Zr2Hf2S5Te3 (Pm), atomically thin sheet, 1 layer thick by r2SCAN+D3(BJ)-ATM -> E_vac − E_VBM 5.14 eV